- 4H-carborundum, vanadium substituting for silicon paired with germanium substituting for silicon, 4H polytype, charge +1, on the Si site with 4 C at 1.89 to 1.90 Å and the Si site with 4 C at 1.88 to 1.89 Å, atom: V with 4 C at 1.92 Å, part of the defect: PBEsol ΔSCF on r2SCAN geometries (remark: such values missed their lab check, which had only other elements; less sure, as charge may have moved towards the hole) 2p binding-energy shift of V with respect to vanadium (V) on a Si site, q = +1 -0.03 eV